crystal  symmetry  system  functional  remark  result
α-Al₂O₃  R3̄c  Pd(Al) center, charge 0, spin 1/2, about C1 symmetry, nucleus: Al with 6 O at 1.85 to 1.98 Å, 2.81 Å from the atom with the most spin  PBEsol on HSE06 geometries  -  quadrupole coupling eQVzz/h of ²⁷Al 1.46 MHz; net spin on the atom (in its Voronoi cell) -0.001 electrons
wurtzite AlN  P63mc  Si on Al's site next to a vacancy of Al, charge +1, spin 3/2, about C1 symmetry, nucleus: Al with 4 N at 1.87 to 1.92 Å, 5.05 Å from the atom with the most spin  HSE06  the ground state is unsure  quadrupole coupling eQVzz/h of ²⁷Al -2.99 MHz; field-gradient asymmetry η 0.38; net spin on the atom (in its Voronoi cell) 0.000 electrons; net s spin on the atom (in its PAW sphere) -0.003 electrons; net p spin on the atom (in its PAW sphere) -0.005 electrons; net d spin on the atom (in its PAW sphere) 0.005 electrons